Calculated properties

amorphous In₂O₃, O atom (neighbours In at 2.07 Å (which has 5 O), In at 2.08 Å (6 O), In at 2.09 Å (5 O)), defect-free, quenched sample 2
functional: r²SCAN
remark: not checked against measurements; a learned potential made the glass
initial-state contribution to the O 1s binding energy shift from the average over O atoms in the defect-free film: -0.60 eV

amorphous InGaZnO4 of low density (5.53 g/cm³), O atom (bonded to 1 In, 1 Ga and 1 Zn; 1.69 Å from the defect) at interstitial H (charge +1; as a hydroxyl; nearest metals Zn at 2.4 Å, Ga at 2.5 Å, Ga at 2.5 Å, In at 2.6 Å and In at 3.0 Å)
functional: r²SCAN
remark: not checked against measurements; a learned potential made the glass; without the cell's charged background, about 0.2 eV higher per unit of positive charge; with the core hole its sign may differ
initial-state contribution to the O 1s binding energy shift from the average over O atoms in the defect-free film: 0.13 eV
O 1s binding energy shift in the initial-state approximation, relative to the same atom without the defect: 0.28 eV

amorphous Ga2O3, O atom (bonded to 3 Ga; 3.15 Å from the defect) at an O vacancy (charge +2; the missing O was bonded to 3 Ga; nearest metals Ga at 2.4 Å, Ga at 2.5 Å, Ga at 2.6 Å, Ga at 3.5 Å and Ga at 3.5 Å)
functional: r²SCAN
remark: not checked against measurements; a learned potential made the glass; includes a lasting rearrangement of the glass; without the cell's charged background, about 0.2 eV higher per unit of positive charge; with the core hole its sign may differ
initial-state contribution to the O 1s binding energy shift from the average over O atoms in the defect-free film: 0.26 eV
O 1s binding energy shift in the initial-state approximation, relative to the same atom without the defect: -0.25 eV

amorphous In-Ga-Zn-O (In:Ga:Zn = 2:1:1), O atom (bonded to 3 In; 3.98 Å from the defect) at interstitial H (charge +1; as a hydroxyl; nearest metals In at 2.6 Å, Ga at 2.6 Å, In at 2.7 Å, Ga at 2.8 Å and In at 2.8 Å)
functional: r²SCAN
remark: not checked against measurements; a learned potential made the glass; without the cell's charged background, about 0.2 eV higher per unit of positive charge; with the core hole its sign may differ
initial-state contribution to the O 1s binding energy shift from the average over O atoms in the defect-free film: -0.26 eV
O 1s binding energy shift in the initial-state approximation, relative to the same atom without the defect: 0.12 eV

amorphous In-Ga-Zn-O (In:Ga:Zn = 2:2:1), O atom (bonded to 2 In, 1 Ga and 1 Zn; 2.77 Å from the defect) at interstitial H (charge -1; as H on metal; nearest metals In at 1.8 Å, In at 2.0 Å, Ga at 2.8 Å, In at 3.1 Å and Zn at 3.2 Å)
functional: r²SCAN
remark: not checked against measurements; a learned potential made the glass; usually not the lowest form at this charge; without the cell's charged background, about 0.2 eV higher per unit of positive charge; with the core hole its sign may differ
initial-state contribution to the O 1s binding energy shift from the average over O atoms in the defect-free film: 0.28 eV
O 1s binding energy shift in the initial-state approximation, relative to the same atom without the defect: -0.34 eV

amorphous In-Ga-Zn-O (In:Ga:Zn = 3:1:1), O atom (bonded to 2 In and 1 Ga; 3.06 Å from the defect) at an O vacancy (charge +2; the missing O was bonded to 3 In; nearest metals In at 2.2 Å, In at 2.2 Å, In at 2.7 Å, In at 3.4 Å and In at 3.6 Å)
functional: r²SCAN
remark: not checked against measurements; a learned potential made the glass; includes a lasting rearrangement of the glass; without the cell's charged background, about 0.2 eV higher per unit of positive charge; with the core hole its sign may differ
initial-state contribution to the O 1s binding energy shift from the average over O atoms in the defect-free film: 0.51 eV
O 1s binding energy shift in the initial-state approximation, relative to the same atom without the defect: 0.28 eV

amorphous oxide of In and Ga in the atomic ratio 1:5, O atom (bonded to 2 Ga; to 3 Ga without the defect; 2.01 Å from the defect) at an O vacancy (charge +2; the missing O was bonded to 4 Ga; nearest metals Ga at 2.2 Å, Ga at 2.2 Å, Ga at 2.5 Å, Ga at 2.7 Å and Ga at 3.5 Å)
functional: r²SCAN
remark: not checked against measurements; a learned potential made the glass; without the cell's charged background, about 0.2 eV higher per unit of positive charge; with the core hole its sign may differ
initial-state contribution to the O 1s binding energy shift from the average over O atoms in the defect-free film: -0.83 eV
O 1s binding energy shift in the initial-state approximation, relative to the same atom without the defect: -0.89 eV

amorphous Ga-Zn oxide (Ga:Zn = 1:5), O atom (neighbours Ga at 1.80 Å (which has 4 O), Ga at 1.82 Å (4 O), Zn at 1.96 Å (4 O)), defect-free, quenched sample 1
functional: r²SCAN
remark: not checked against measurements; a learned potential made the glass
initial-state contribution to the O 1s binding energy shift from the average over O atoms in the defect-free film: 0.20 eV

amorphous oxide of In and Zn in the atomic ratio 2:1, O atom (neighbours In at 2.13 Å (which has 5 O), In at 2.22 Å (5 O), In at 2.25 Å (5 O), In at 2.31 Å (6 O); 2.76 Å from the defect) at an O vacancy (charge +2; the missing O was bonded to 3 In; nearest metals In at 2.2 Å, In at 2.2 Å, In at 2.8 Å, In at 3.3 Å and In at 3.6 Å)
functional: r²SCAN
remark: not checked against measurements; a learned potential made the glass; includes a lasting rearrangement of the glass; without the cell's charged background, about 0.2 eV higher per unit of positive charge; with the core hole its sign may differ
initial-state contribution to the O 1s binding energy shift from the average over O atoms in the defect-free film: 1.27 eV
O 1s binding energy shift in the initial-state approximation, relative to the same atom without the defect: 0.53 eV

amorphous In-Ga-Zn-O (In:Ga:Zn = 3:2:1), O atom (neighbours Ga at 1.82 Å (which has 4 O), In at 2.08 Å (6 O), In at 2.14 Å (6 O)), defect-free, quenched sample 1
functional: r²SCAN
remark: not checked against measurements; a learned potential made the glass
initial-state contribution to the O 1s binding energy shift from the average over O atoms in the defect-free film: -0.28 eV

amorphous In-Ga-Zn-O (In:Ga:Zn = 1:1:2), O atom (bonded to 2 In and 2 Zn; 3.66 Å from the defect) at an O vacancy (charge 0; the missing O was bonded to 3 In and 1 Zn; nearest metals In at 1.8 Å, Zn at 1.8 Å, In at 2.2 Å, In at 2.9 Å and Zn at 3.7 Å)
functional: r²SCAN
remark: not checked against measurements; a learned potential made the glass; with the core hole its sign may differ
initial-state contribution to the O 1s binding energy shift from the average over O atoms in the defect-free film: 0.08 eV
O 1s binding energy shift in the initial-state approximation, relative to the same atom without the defect: 0.09 eV

amorphous In-Ga-Zn-O (In:Ga:Zn = 5:1:6), O atom (bonded to 1 In, 1 Ga and 1 Zn; to 2 In, 1 Ga and 1 Zn without the defect; 2.53 Å from the defect) at an O vacancy (charge 0; the missing O was bonded to 2 In and 1 Ga; nearest metals Ga at 1.5 Å, In at 1.8 Å, Zn at 3.2 Å, In at 3.3 Å and Zn at 3.4 Å)
functional: r²SCAN
remark: not checked against measurements; a learned potential made the glass; includes a lasting rearrangement of the glass; with the core hole its sign may differ
initial-state contribution to the O 1s binding energy shift from the average over O atoms in the defect-free film: 0.40 eV
O 1s binding energy shift in the initial-state approximation, relative to the same atom without the defect: -0.61 eV

amorphous oxide of In and Ga in the atomic ratio 1:1, O atom (bonded to 3 In and 1 Ga; 2.52 Å from the defect) at an O vacancy holding two H (charge 0; as two H on metals; the missing O was bonded to 1 In and 2 Ga; nearest metals Ga at 1.9 Å, Ga at 2.0 Å, In at 2.2 Å, In at 3.5 Å and Ga at 3.7 Å)
functional: r²SCAN
remark: not checked against measurements; a learned potential made the glass; with the core hole its sign may differ
initial-state contribution to the O 1s binding energy shift from the average over O atoms in the defect-free film: 0.70 eV
O 1s binding energy shift in the initial-state approximation, relative to the same atom without the defect: -0.11 eV

amorphous In-Ga-Zn-O (In:Ga:Zn = 4:1:1), O atom (bonded to 1 In, 1 Ga and 2 Zn; 2.50 Å from the defect) at interstitial H (charge +1; as a hydroxyl; nearest metals Ga at 2.5 Å, In at 2.5 Å, In at 2.5 Å, Zn at 2.7 Å and In at 3.3 Å)
functional: r²SCAN
remark: not checked against measurements; a learned potential made the glass; without the cell's charged background, about 0.2 eV higher per unit of positive charge; with the core hole its sign may differ
initial-state contribution to the O 1s binding energy shift from the average over O atoms in the defect-free film: 0.05 eV
O 1s binding energy shift in the initial-state approximation, relative to the same atom without the defect: 0.10 eV

amorphous In-Ga oxide (In:Ga = 1:2), O atom (bonded to 3 Ga; 2.50 Å from the defect) at an O vacancy holding two H (charge 0; as two H on metals; the missing O was bonded to 4 Ga; nearest metals Ga at 1.6 Å, Ga at 2.1 Å, Ga at 2.3 Å, Ga at 2.3 Å and Ga at 3.2 Å)
functional: r²SCAN
remark: not checked against measurements; a learned potential made the glass; with the core hole its sign may differ
initial-state contribution to the O 1s binding energy shift from the average over O atoms in the defect-free film: -0.25 eV
O 1s binding energy shift in the initial-state approximation, relative to the same atom without the defect: 0.39 eV

amorphous In-Ga-Zn-O (In:Ga:Zn = 4:2:3), O atom (bonded to 2 In and 2 Zn; 3.23 Å from the defect) at interstitial H (charge +1; as a hydroxyl; nearest metals In at 2.6 Å, In at 2.7 Å, Zn at 2.9 Å, In at 3.2 Å and In at 3.3 Å)
functional: r²SCAN
remark: not checked against measurements; a learned potential made the glass; without the cell's charged background, about 0.2 eV higher per unit of positive charge; with the core hole its sign may differ
initial-state contribution to the O 1s binding energy shift from the average over O atoms in the defect-free film: 0.51 eV
O 1s binding energy shift in the initial-state approximation, relative to the same atom without the defect: 0.44 eV

amorphous oxide of In and Ga in the atomic ratio 3:1, O atom (bonded to 1 In and 2 Ga; 3.94 Å from the defect) at interstitial H (charge +1; as a hydroxyl; nearest metals In at 2.7 Å, In at 2.8 Å, In at 2.8 Å, In at 3.0 Å and In at 3.0 Å)
functional: r²SCAN
remark: not checked against measurements; a learned potential made the glass; includes a lasting rearrangement of the glass; without the cell's charged background, about 0.2 eV higher per unit of positive charge; with the core hole its sign may differ
initial-state contribution to the O 1s binding energy shift from the average over O atoms in the defect-free film: -0.38 eV
O 1s binding energy shift in the initial-state approximation, relative to the same atom without the defect: -0.25 eV

amorphous Ga-Zn oxide (Ga:Zn = 1:2), O atom (bonded to 4 Zn; 3.01 Å from the defect) at an O vacancy (charge +2; the missing O was bonded to 4 Zn; nearest metals Zn at 2.1 Å, Zn at 2.4 Å, Zn at 2.5 Å, Zn at 2.9 Å and Ga at 3.0 Å)
functional: r²SCAN
remark: not checked against measurements; a learned potential made the glass; includes a lasting rearrangement of the glass; without the cell's charged background, about 0.2 eV higher per unit of positive charge; with the core hole its sign may differ
initial-state contribution to the O 1s binding energy shift from the average over O atoms in the defect-free film: -0.13 eV
O 1s binding energy shift in the initial-state approximation, relative to the same atom without the defect: 0.27 eV

amorphous In-Ga-Zn-O (In:Ga:Zn = 1:3:2), O atom (bonded to 3 Ga and 1 Zn; 2.71 Å from the defect) at an O vacancy (charge +2; the missing O was bonded to 1 In, 1 Ga and 1 Zn; nearest metals Zn at 1.7 Å, Ga at 2.0 Å, In at 2.3 Å, Ga at 2.6 Å and Ga at 2.8 Å)
functional: r²SCAN
remark: not checked against measurements; a learned potential made the glass; without the cell's charged background, about 0.2 eV higher per unit of positive charge; with the core hole its sign may differ
initial-state contribution to the O 1s binding energy shift from the average over O atoms in the defect-free film: 1.40 eV
O 1s binding energy shift in the initial-state approximation, relative to the same atom without the defect: 0.56 eV

amorphous In-Ga-Zn-O (In:Ga:Zn = 10:1:1), O atom (of a hydroxyl; neighbours In at 2.24 Å (which has 6 O), In at 2.32 Å (3 O), In at 2.38 Å (6 O); H at 0.984 Å; 0.98 Å from the defect) at interstitial H (charge -1; as a hydroxyl; nearest metals In at 2.4 Å, In at 2.5 Å, In at 2.6 Å, In at 2.9 Å and In at 3.1 Å)
functional: r²SCAN
remark: not checked against measurements; a learned potential made the glass; it may ionize in a larger cell; metals trap two of the electrons, and in HSE06 such forms are almost never as stable as charge +1; without the cell's charged background, about 0.2 eV higher per unit of positive charge; with the core hole its sign may differ
initial-state contribution to the O 1s binding energy shift from the average over O atoms in the defect-free film: 0.86 eV
O 1s binding energy shift in the initial-state approximation, relative to the same atom without the defect: 1.29 eV

amorphous oxide of In and Zn in the atomic ratio 1:3, O atom (bonded to 1 In and 3 Zn; 3.31 Å from the defect) at an O vacancy (charge 0; the missing O was bonded to 4 Zn; nearest metals Zn at 1.5 Å, Zn at 1.9 Å, Zn at 2.2 Å, Zn at 2.3 Å and Zn at 3.3 Å)
functional: r²SCAN
remark: not checked against measurements; a learned potential made the glass; includes a lasting rearrangement of the glass; with the core hole its sign may differ
initial-state contribution to the O 1s binding energy shift from the average over O atoms in the defect-free film: 0.33 eV
O 1s binding energy shift in the initial-state approximation, relative to the same atom without the defect: 0.16 eV

amorphous In-Ga-Zn oxide (In:Ga:Zn = 1:2:1), O atom (bonded to 1 In and 2 Ga; 2.49 Å from the defect) at an O vacancy holding one H (charge -1; as H on metal; the missing O was bonded to 1 In, 2 Ga and 1 Zn; nearest metals Ga at 1.8 Å, In at 2.0 Å, In at 2.2 Å, Zn at 2.5 Å and In at 3.2 Å)
functional: r²SCAN
remark: not checked against measurements; a learned potential made the glass; the structure isn't a minimum in HSE06; metals trap two of the electrons, and in HSE06 such forms are almost never as stable as charge +1; without the cell's charged background, about 0.2 eV higher per unit of positive charge; with the core hole its sign may differ
initial-state contribution to the O 1s binding energy shift from the average over O atoms in the defect-free film: -0.56 eV
O 1s binding energy shift in the initial-state approximation, relative to the same atom without the defect: -0.21 eV

amorphous oxide of Ga and Zn in the atomic ratio 1:1, O atom (bonded to 3 Ga; 2.85 Å from the defect) at an O vacancy (charge 0; the missing O was bonded to 1 Ga and 2 Zn; nearest metals Ga at 1.4 Å, Zn at 1.6 Å, Zn at 2.2 Å, Ga at 3.1 Å and Ga at 3.5 Å)
functional: r²SCAN
remark: not checked against measurements; a learned potential made the glass; with the core hole its sign may differ
initial-state contribution to the O 1s binding energy shift from the average over O atoms in the defect-free film: -0.36 eV
O 1s binding energy shift in the initial-state approximation, relative to the same atom without the defect: -0.24 eV

amorphous In-Ga-Zn-O (In:Ga:Zn = 3:1:2), O atom (bonded to 4 In; 3.64 Å from the defect) at interstitial H (charge +1; as a hydroxyl; nearest metals In at 2.4 Å, In at 2.6 Å, In at 2.8 Å, In at 2.9 Å and In at 3.4 Å)
functional: r²SCAN
remark: not checked against measurements; a learned potential made the glass; without the cell's charged background, about 0.2 eV higher per unit of positive charge; with the core hole its sign may differ
initial-state contribution to the O 1s binding energy shift from the average over O atoms in the defect-free film: 0.00 eV
O 1s binding energy shift in the initial-state approximation, relative to the same atom without the defect: 0.26 eV